DFT results

| Formula | Space group | Functional | Result |
|---|---|---|---|
| MgIn | I4_1/a, no. 88 | r²SCAN, for the best-conducting or the mean polarisation | energy of the lowest plasmon for the best-conducting or the mean polarisation 11.47 eV |
| Cu2Pd3O5 | Cccm, no. 66 | r²SCAN+U, from the elastic constants | longitudinal sound speed of a polycrystal 5.56 km/s; shear sound speed of a polycrystal 2.36 km/s; Debye temperature from the elastic constants 334 K |